Computed values

We ran DFT-r2SCAN on CaAuGa3 (Cmcm) and found that its nearest-neighbour Au–Ga distance is 2.51 Å, its shortest Ga–Ga bond length is 2.61 Å and its nearest-neighbour Ca–Au distance is 3.21 Å.